DFT results

The H_i–Va_O complex in monoclinic hafnia (at the O site with 3 Hf neighbors (average distance 2.08 Å), spin moment 0 μB in the +1 charge state and 1 μB in the 0 charge state) was studied in DFT-HSE06 (remark: one charge is never the lowest (negative U); the host also self-traps holes; such values missed their lab check), where its full width at half maximum of the emission band at 0 K for hole capture at charge 0 equals 0.51 eV.